Simulation summary

Ni₈Al [No. 139], neutral v_{Ni} defect (next to 1 Al and 11 Ni), calculated in a cell of 27 atoms
functional: DFT-PBEsol
DOS within ~0.4 eV of E_F: 1.491 states/eV per atom
spin polarization ratio near the Fermi energy: -36.37 %
total spin magnetic moment of the cell: 8.012 μB
maximum local spin moment: 0.452 μB

Pd₃PtZn₂ [No. 123]
functional: DFT (LDA)
DOS within ~0.4 eV of E_F: 0.665 states/eV per atom

Y₃Rh₂In (110) [No. 123], 9.5 Å thick
functional: vdW-DF2
remark: doubtful
DOS within ~0.2 eV of E_F: 0.777 states/eV per atom

Ca2Pd6Sb [C2/m]
functional: DFT-PBEsol
DOS within ~0.4 eV of E_F: 0.465 states/eV per atom